{"compound": "Hf4PN3", "space_group": "P63/mmc", "method": "r2SCAN", "unscreened Drude plasma frequency ħω_p [eV]": 2.89, "energy of the lowest plasmon mode [eV]": 19.31, "plasmonic FOM (−Re ε/Im ε) at 633 nm": 0.43, "solar absorptance αs (opaque) [%]": 32, "daylight transmission at 10 nm thickness [%]": 22, "spectral width of the hyperbolic regime [eV]": 0.00}
{"compound": "B1 CdTe", "method": "r2SCAN+rVV10", "intensity reflection coefficient at 450 nm [%]": 46, "intensity reflection coefficient at 550 nm [%]": 42, "intensity reflection coefficient at 633 nm [%]": 38, "intensity reflection coefficient at 650 nm [%]": 37}
{"compound": "Na2CuGaF7", "space_group": "C2/c", "method": "r2SCAN shifted to the HSE06 gap", "energy at which direct absorption first reaches 1 per micrometre [eV]": 4.77, "computed optical absorption onset relative to Eg [eV]": 0.11, "energy at which direct absorption first reaches 10 per micrometre [eV]": 6.27, "optical absorption coefficient for vertical transitions at a wavelength of 589 nm [per μm]": 0.00, "ideal solar cell efficiency η (thickness L = 0.5 μm, direct absorption) [%]": 0.0}
{"compound": "LaSnOS2", "space_group": "P4/nmm", "method": "r2SCAN", "interband contribution to ε2 at 0.5 eV": 0.93, "interband contribution to ε2 at 0.75 eV": 0.92, "interband contribution to ε2 at 1 eV": 0.89, "interband contribution to ε2 at 1.25 eV": 2.0, "interband contribution to ε2 at 1.5 eV": 3.7, "interband contribution to ε2 at 2 eV": 5.0}